orthorhombic ReNbS2Te2(110) (Imm2) (10.2-Å-thick slab) was studied in r²SCAN, where its average DOS within approximately ±0.2 eV of the Fermi level equals 0.375 states/eV per atom.
Within PBEsol, the (010) surface of RuNi4 (Immm) (3.5 Å film) is found to have a vacuum work function of 5.14 eV.
Within r²SCAN, Cu_Pd^0 (4-fold site) in orthorhombic CuPd3O6 (Cmmm) (simulation box of 30 atoms) is found to have an average DOS within approximately ±0.4 eV of the Fermi level of 0.316 states/eV per atom.
Within r²SCAN, rhombohedral ZnHg4Se2Te3(11-20) (R3m) (6.6-Å-thick slab) is found to have an average distance from each atom to its closest neighbor of 2.654 Å, a height difference between the highest and lowest nuclei in the film of 5.124 Å and a minimum nearest-neighbour distance of 2.423 Å.
rhombohedral NiCoMo2Si2(11-20) (R3m) (5.8-Å-thick slab) was studied in HSE06, where its vacuum work function equals 4.45 eV.
Pb_Mn in full-Heusler Fe2MnSi (substitution level 1/8) was studied in r²SCAN (remark: doubtful), where its average DOS within approximately ±0.4 eV of the Fermi level equals 0.548 states/eV per atom, its spin polarization around the Fermi energy equals 51.67 %, its net spin magnetization integrated over the cell equals 20.93 μ_B and its maximum atom-resolved spin moment equals 3.054 μ_B.
Within OFR2, tetragonal Ag8P (I4/mmm) (remark: doubtful: it includes the strain energy of another functional's geometry) is found to have an enthalpy of formation of 0.08 eV/atom.
Y2SSe2 (C2/m) was studied in HSE06, where its enthalpy of formation equals -2.22 eV/atom.
Within r²SCAN, cubic IrSc2 (Fd-3m) is found to have a cell length a of 12.27 Å.
TaVO5 (P4/n) was studied in r²SCAN, where its cell length a equals 6.810 Å, its unit-cell parameter c equals 3.988 Å, its density ρ equals 5.601 g/cc, its average distance from each atom to its closest neighbor equals 1.743 Å and its average distance from V to its 4 nearest neighbors equals 1.710 Å.
Within PBEsol, rhombohedral Ta2LiKO6 (R3) is found to have a volume per atom of 12.3 Å3/atom.
Te_Sn^0 in tetragonal Sn2CdTe3 (I4/mmm) (30-atom host supercell, chemical potentials taken from the elemental phases) was studied in HSE06 (remark: doubtful: it includes the strain energy of another functional's geometry), where its ΔE_f equals 1.09 eV.
Within LDA, tetragonal Au4Pd2Ca (I4/mmm) is found to have an average DOS within approximately ±0.2 eV of the Fermi level of 0.372 states/eV per atom.
Within r2SCAN-L, Cd_Al in NiAs-type aluminum arsenide (P63/mmc) (substitution level 1/24) is found to have an average DOS within approximately ±0.4 eV of the Fermi level of 0.267 states/eV per atom.
The (001) surface of Au5Cu4 (I4/mmm) (7.3 Å film) was studied in PBEsol (remark: doubtful: the k-mesh, or the interpolation on it, may be too coarse), where its vacuum work function equals 4.81 eV.
Hf_i^0 in rhombohedral Hf4BaS8 (R-3m) (26-atom host supercell, chemical potentials taken from the elemental phases) was studied in PBEsol (remark: doubtful: this method may have relaxed the cell to another structure than the given one), where its ΔE_f equals 1.28 eV.
hexagonal Nb2ZrHfN4 (P-6m2) was studied in BEEF-vdW, where its average DOS within approximately ±0.4 eV of the Fermi level equals 0.382 states/eV per atom.
Sr2Ni3Pd3Sn (P1) was studied in PBEsol, where its compression modulus equals 98 GPa.
Within r2SCAN+SOC, tetragonal Ru2ScP2(100) (I4/mmm) (7.9-Å-thick slab) is found to have a vacuum work function of 4.48 eV.
Within r²SCAN, Sc3Si (Pnma) is found to have an enthalpy of formation of -0.50 eV/atom.
Ba_i^0 in orthorhombic Hf2PbBaO6 (Amm2) (30-atom host supercell, chemical potentials taken from the elemental phases) was studied in SevenNet-0 (machine-learned potential) (remark: doubtful), where its ΔE_f equals 1.71 eV.
Within optPBE-vdW, monoclinic Sn7Au2Ni4(001) (C2/m) (8.2-Å-thick slab) (remark: doubtful: it includes the strain energy of another functional's geometry) is found to have an E_surf of 0.91 J/m2.
tetragonal MoTi3C4(100) (I4/mmm) (6.4-Å-thick slab) was studied in HSE06, where its vacuum work function equals 3.76 eV.
cubic Co4RuHf (F-43m) was studied in PBEsol, where its volume per atom equals 12.3 Å3/atom.